At the GGA-PBEsol level, the (010) surface of Ru3Co2Ni2 (space group Cm) (3.9 Å film) shows a specific surface energy of 2.98 J/m^2. According to GGA-PBEsol, an Au atom occupying an Al lattice site (AuAl) in Pt3Al (space group P4/mbm) (1 of 8 replaced) has an average DOS within approximately ±0.4 eV of the Fermi level of 0.659 states/eV per atom.